GaN (wurtzite), B content 6.25% of cation sites, 0 GPa, one Ga$_{45}$B$_3$N$_{48}$ quasirandom supercell, spatially uniform +P to −P switching through P6_3/mmc | PBEsol (remark: the same calculation in r2SCAN+rVV10 missed its lab check; real films switch at far lower fields) | intrinsic coercive field from the maximum slope of the switching path, forward: 37.0 MV/cm | intrinsic E$_c$ from the steepest slope of the path (backward): 37.1 MV/cm
HfO$_2$:Ba (Pca2₁, 3.12% cation-site substitution, 1.56% of O sites vacant for charge balance), (111)-oriented film at +1% epitaxial strain, biaxial, one Hf$_{31}$BaO$_{63}$ special quasirandom structure, uniform switching through the t-phase | r2SCAN (remark: the same calculation in r2SCAN+rVV10 missed its lab check; the tetragonal structure is distorted; real films switch at far lower fields) | intrinsic coercive field from the maximum slope of the switching path, forward: 19.2 MV/cm | intrinsic E$_c$ from the steepest slope of the path (backward): 9.5 MV/cm
Hf$_{0.5}$Zr$_{0.5}$O$_2$:Be (Pca2₁, 6.25% cation-site substitution, 3.12% of O sites vacant for charge balance), cell relaxed to zero stress, single Hf$_{15}$Zr$_{15}$Be$_2$O$_{62}$ SQS, all units switched together through Pbcm, oxygen penetrating the cation planes | r2SCAN (remark: the same calculation in r2SCAN+rVV10 missed its lab check; real films switch at far lower fields) | intrinsic coercive field from the maximum slope of the switching path, forward: 21.3 MV/cm | intrinsic E$_c$ from the steepest slope of the path (backward): 22.6 MV/cm
HfO$_2$:Dy (Pca2₁, 12.5% cation-site substitution, 3.12% of O sites vacant for charge balance), zero stress, single Hf$_{28}$Dy$_4$O$_{62}$ SQS, homogeneous polarization switching via the tetragonal phase | r2SCAN+rVV10 (remark: this method missed its lab check; real films switch at far lower fields) | intrinsic coercive field from the maximum slope of the switching path, forward: 9.8 MV/cm | intrinsic E$_c$ from the steepest slope of the path (backward): 2.6 MV/cm
Hf$_{0.5}$Zr$_{0.5}$O$_2$:Ca (Pca2₁, 3.12% cation-site substitution, 1.56% of O sites vacant for charge balance), zero stress, single Zr$_{16}$Hf$_{15}$CaO$_{63}$ SQS, homogeneous polarization switching via the tetragonal phase | r2SCAN+rVV10 (remark: this method missed its lab check; real films switch at far lower fields) | intrinsic coercive field from the maximum slope of the switching path, forward: 10.2 MV/cm | intrinsic E$_c$ from the steepest slope of the path (backward): 9.0 MV/cm
polar orthorhombic HfO$_2$ with both Sn substitution (6.25% of cation sites) and uncompensated O-site vacancies (3.12% of O sites), zero stress, single Hf$_{30}$Sn$_2$O$_{62}$ SQS, homogeneous polarization switching via the tetragonal phase | r2SCAN+rVV10 (remark: this method missed its lab check; the tetragonal structure is distorted; real films switch at far lower fields) | intrinsic coercive field from the maximum slope of the switching path, forward: 15.4 MV/cm | intrinsic E$_c$ from the steepest slope of the path (backward): 10.0 MV/cm
wurtzite Zn$_{0.67}$Mg$_{0.33}$O with substitutional Na on 4.17% of cations, charge-compensated by O vacancies on 2.08% of the O sublattice, 0 GPa, one Zn$_{30}$Mg$_{16}$Na$_2$O$_{47}$ quasirandom supercell, spatially uniform +P to −P switching through P6_3/mmc | r2SCAN+rVV10 (remark: this method missed its lab check; real films switch at far lower fields) | intrinsic coercive field from the maximum slope of the switching path, forward: 10.1 MV/cm | intrinsic E$_c$ from the steepest slope of the path (backward): 10.1 MV/cm
Al$_{0.75}$Sc$_{0.25}$N (wurtzite), La content 16.7% of cation sites, (0001) film with ε$_{xx}$ = ε$_{yy}$ = -1% in the film plane, one Al$_{28}$Sc$_{12}$La$_8$N$_{48}$ SQS supercell, all dipoles reversed together via the layered hexagonal structure | LDA (remark: the same calculation in r2SCAN+rVV10 missed its lab check; real films switch at far lower fields) | intrinsic coercive field from the maximum slope of the switching path, forward: 27.0 MV/cm | intrinsic E$_c$ from the steepest slope of the path (backward): 29.5 MV/cm